DFT results

half-Heusler BiNdPd, at 600 K / r2SCAN+rVV10 / phonon frequency at 50% of cumulative κ<sub>lat</sub> (grain size 100 nm): 61 cm-1 / phonon frequency at 90% of cumulative κ<sub>lat</sub> (grain size 100 nm): 101 cm-1
BFSe [P3m1], at 600 K / r2SCAN+rVV10 / phonon frequency at 50% of cumulative κ<sub>lat</sub> (grain size 100 nm): 81 cm-1 / phonon frequency at 90% of cumulative κ<sub>lat</sub> (grain size 100 nm): 163 cm-1
CdSb<sub>2</sub> [I4<sub>1</sub>22], at 600 K / r2SCAN+rVV10 / phonon frequency at 50% of cumulative κ<sub>lat</sub> (grain size 100 nm): 32 cm-1 / phonon frequency at 90% of cumulative κ<sub>lat</sub> (grain size 100 nm): 76 cm-1
AuLaOS [Cmme], at 600 K / DFT (r2SCAN) / phonon frequency at 50% of cumulative κ<sub>lat</sub> (grain size 100 nm): 65 cm-1 / phonon frequency at 90% of cumulative κ<sub>lat</sub> (grain size 100 nm): 348 cm-1
SrCaP2 [P-62m], at 600 K / r2SCAN+rVV10 / phonon frequency at 50% of cumulative κ<sub>lat</sub> (grain size 100 nm): 78 cm-1 / phonon frequency at 90% of cumulative κ<sub>lat</sub> (grain size 100 nm): 183 cm-1
AlBiCrO<sub>6</sub> [P4<sub>2</sub>nm], at 300 K / DFT (r2SCAN) / phonon frequency at 50% of cumulative κ<sub>lat</sub> (grain size 100 nm): 95 cm-1 / phonon frequency at 90% of cumulative κ<sub>lat</sub> (grain size 100 nm): 293 cm-1
Al<sub>3</sub>AsSe<sub>3</sub> [Cm], at 300 K / r2SCAN+rVV10 / phonon frequency at 50% of cumulative κ<sub>lat</sub> (grain size 100 nm): 73 cm-1 / phonon frequency at 90% of cumulative κ<sub>lat</sub> (grain size 100 nm): 128 cm-1
CoInO<sub>5</sub>Sr<sub>2</sub> [Cmc2<sub>1</sub>], at 300 K / r2SCAN+U / phonon frequency at 50% of cumulative κ<sub>lat</sub> (grain size 100 nm): 88 cm-1 / phonon frequency at 90% of cumulative κ<sub>lat</sub> (grain size 100 nm): 223 cm-1
O<sub>9</sub>P<sub>2</sub>Te<sub>2</sub> [Cc], at 300 K / DFT (r2SCAN) / phonon frequency at 50% of cumulative κ<sub>lat</sub> (grain size 100 nm): 53 cm-1 / phonon frequency at 90% of cumulative κ<sub>lat</sub> (grain size 100 nm): 182 cm-1
Nd3GaO6 [Cmc21], at 600 K / DFT (r2SCAN) / phonon frequency at 50% of cumulative κ<sub>lat</sub> (grain size 100 nm): 56 cm-1 / phonon frequency at 90% of cumulative κ<sub>lat</sub> (grain size 100 nm): 181 cm-1
OSbYZn [P4/nmm], at 600 K / DFT (r2SCAN) / phonon frequency at 50% of cumulative κ<sub>lat</sub> (grain size 100 nm): 75 cm-1 / phonon frequency at 90% of cumulative κ<sub>lat</sub> (grain size 100 nm): 403 cm-1
GeSe<sub>2</sub>Sr [Pmc2<sub>1</sub>], at 600 K / r2SCAN+rVV10 / phonon frequency at 50% of cumulative κ<sub>lat</sub> (grain size 100 nm): 55 cm-1 / phonon frequency at 90% of cumulative κ<sub>lat</sub> (grain size 100 nm): 130 cm-1
Ca<sub>3</sub>O<sub>3</sub>S<sub>4</sub>V<sub>2</sub> [P6<sub>3</sub>], at 300 K / DFT (r2SCAN) / phonon frequency at 50% of cumulative κ<sub>lat</sub> (grain size 100 nm): 53 cm-1 / phonon frequency at 90% of cumulative κ<sub>lat</sub> (grain size 100 nm): 194 cm-1
PuBr3-type neodymium(III) bromide, at 600 K / r2SCAN+rVV10 / phonon frequency at 50% of cumulative κ<sub>lat</sub> (grain size 100 nm): 45 cm-1 / phonon frequency at 90% of cumulative κ<sub>lat</sub> (grain size 100 nm): 120 cm-1
Mn<sub>2</sub>O<sub>6</sub>Pd [C2/m], at 600 K / r2SCAN+U+rVV10 / phonon frequency at 50% of cumulative κ<sub>lat</sub> (grain size 100 nm): 156 cm-1 / phonon frequency at 90% of cumulative κ<sub>lat</sub> (grain size 100 nm): 301 cm-1
strontium metatantalate (SrTa<sub>2</sub>O<sub>6</sub>) [P4/mmm], at 300 K / DFT (r2SCAN) / phonon frequency at 50% of cumulative κ<sub>lat</sub> (grain size 100 nm): 131 cm-1 / phonon frequency at 90% of cumulative κ<sub>lat</sub> (grain size 100 nm): 322 cm-1
AuGeAs [C2], at 300 K / DFT (r2SCAN) / phonon frequency at 50% of cumulative κ<sub>lat</sub> (grain size 100 nm): 56 cm-1 / phonon frequency at 90% of cumulative κ<sub>lat</sub> (grain size 100 nm): 111 cm-1
TaVO4 [C2/m], at 300 K / r2SCAN+U / phonon frequency at 50% of cumulative κ<sub>lat</sub> (grain size 100 nm): 94 cm-1 / phonon frequency at 90% of cumulative κ<sub>lat</sub> (grain size 100 nm): 302 cm-1
BiCa<sub>2</sub>MgSb [Cmc2<sub>1</sub>], at 300 K / r2SCAN+rVV10 / phonon frequency at 50% of cumulative κ<sub>lat</sub> (grain size 100 nm): 45 cm-1 / phonon frequency at 90% of cumulative κ<sub>lat</sub> (grain size 100 nm): 163 cm-1
beta-tin(II) tetraborate, at 300 K / DFT (r2SCAN) / phonon frequency at 50% of cumulative κ<sub>lat</sub> (grain size 100 nm): 261 cm-1 / phonon frequency at 90% of cumulative κ<sub>lat</sub> (grain size 100 nm): 550 cm-1
Al2CO [Pna21], at 600 K / DFT (r2SCAN) / phonon frequency at 50% of cumulative κ<sub>lat</sub> (grain size 100 nm): 181 cm-1 / phonon frequency at 90% of cumulative κ<sub>lat</sub> (grain size 100 nm): 357 cm-1
Ba2AgSbO6 [I4/m], at 300 K / DFT (r2SCAN) / phonon frequency at 50% of cumulative κ<sub>lat</sub> (grain size 100 nm): 73 cm-1 / phonon frequency at 90% of cumulative κ<sub>lat</sub> (grain size 100 nm): 191 cm-1
CaAgSb [Pnma], at 300 K / DFT (r2SCAN) / phonon frequency at 50% of cumulative κ<sub>lat</sub> (grain size 100 nm): 38 cm-1 / phonon frequency at 90% of cumulative κ<sub>lat</sub> (grain size 100 nm): 169 cm-1
Ca2Pb [Pnma], at 300 K / DFT (r2SCAN) / phonon frequency at 50% of cumulative κ<sub>lat</sub> (grain size 100 nm): 36 cm-1 / phonon frequency at 90% of cumulative κ<sub>lat</sub> (grain size 100 nm): 126 cm-1
Ga<sub>3</sub>N<sub>5</sub>Sr<sub>3</sub> [P-1], at 300 K / DFT (r2SCAN) / phonon frequency at 50% of cumulative κ<sub>lat</sub> (grain size 100 nm): 53 cm-1 / phonon frequency at 90% of cumulative κ<sub>lat</sub> (grain size 100 nm): 192 cm-1
ZnGeAs2 [P-4m2], at 300 K / DFT (r2SCAN) / phonon frequency at 50% of cumulative κ<sub>lat</sub> (grain size 100 nm): 78 cm-1 / phonon frequency at 90% of cumulative κ<sub>lat</sub> (grain size 100 nm): 151 cm-1
Ca<sub>3</sub>GaNa<sub>3</sub>P<sub>4</sub> [P6<sub>3</sub>mc], at 600 K / DFT (r2SCAN) / phonon frequency at 50% of cumulative κ<sub>lat</sub> (grain size 100 nm): 49 cm-1 / phonon frequency at 90% of cumulative κ<sub>lat</sub> (grain size 100 nm): 182 cm-1
nickel(II) chromate (NiCrO<sub>4</sub>) [Cmcm], at 600 K / r2SCAN+U / phonon frequency at 50% of cumulative κ<sub>lat</sub> (grain size 100 nm): 98 cm-1 / phonon frequency at 90% of cumulative κ<sub>lat</sub> (grain size 100 nm): 220 cm-1
Ca3UO6 [R-3], at 600 K / DFT (r2SCAN) / phonon frequency at 50% of cumulative κ<sub>lat</sub> (grain size 100 nm): 64 cm-1 / phonon frequency at 90% of cumulative κ<sub>lat</sub> (grain size 100 nm): 284 cm-1
AlCu<sub>2</sub>GaO<sub>4</sub> [P-3m1], at 300 K / DFT (r2SCAN) / phonon frequency at 50% of cumulative κ<sub>lat</sub> (grain size 100 nm): 173 cm-1 / phonon frequency at 90% of cumulative κ<sub>lat</sub> (grain size 100 nm): 394 cm-1
MgO<sub>6</sub>Ti<sub>2</sub>Zn [R3], at 300 K / DFT (r2SCAN) / phonon frequency at 50% of cumulative κ<sub>lat</sub> (grain size 100 nm): 89 cm-1 / phonon frequency at 90% of cumulative κ<sub>lat</sub> (grain size 100 nm): 313 cm-1
LiNbO3-type O<sub>3</sub>PbZn, at 300 K / DFT (r2SCAN) / phonon frequency at 50% of cumulative κ<sub>lat</sub> (grain size 100 nm): 66 cm-1 / phonon frequency at 90% of cumulative κ<sub>lat</sub> (grain size 100 nm): 253 cm-1